Au8Ga3Sn2 (space group C2/m), (100) surface plane, t_film = 13.4 Å by DFT-HSE06 (remark: doubtful: it includes the strain energy of another functional's geometry) => specific surface energy 0.70 J/m²
NbCuSn (space group Pnma), (010) surface plane, t_film = 7.8 Å by DFT-PBEsol => specific surface energy 1.84 J/m²
Y2Sc4Sn3O2 (space group I4/mmm), (101) surface plane, t_film = 8.5 Å by MACE-MPA-0 (machine-learned potential) => specific surface energy 1.02 J/m²
Sc2Pt2Ga3Al (space group Cm), (010) surface plane, t_film = 8.4 Å by DFT-r2SCAN => specific surface energy 1.65 J/m²
NbCrN (space group P4/nmm), (101) surface, 8.3 Å film by HISS (remark: doubtful: it includes the strain energy of another functional's geometry) => specific surface energy 4.02 J/m²
Y2NiZnO6 (space group R-3), (11-20) surface plane, t_film = 10.9 Å by DFT-r2SCAN => specific surface energy 1.32 J/m²
YCuBi2 (space group P4/nmm), (101) surface plane, t_film = 8.1 Å by mBEEF (remark: doubtful: it includes the strain energy of another functional's geometry) => specific surface energy 0.62 J/m²
Sc4Rh3Cu (space group P4/mmm), (110) surface plane, t_film = 4.5 Å by r²SCAN+SOC (remark: doubtful: it includes the strain energy of another functional's geometry) => specific surface energy 1.50 J/m²
Mo2GaC (space group R3m), (11-20) surface, 6.0 Å film by DFT-r2SCAN => specific surface energy 2.39 J/m²
CaIn2Ge2 (space group P-3m1), (11-20) surface plane, t_film = 8.9 Å by DFT-PBEsol => specific surface energy 0.71 J/m²
MgZn2S3 (space group Imm2), (010) surface plane, t_film = 11.6 Å by DFT (LDA) (remark: doubtful: it includes the strain energy of another functional's geometry) => specific surface energy 0.70 J/m²
Sr2Cu2HfSe5 (space group C2/m), (010) surface plane, t_film = 4.0 Å by r²SCAN+SOC (remark: doubtful: it includes the strain energy of another functional's geometry) => specific surface energy 0.43 J/m²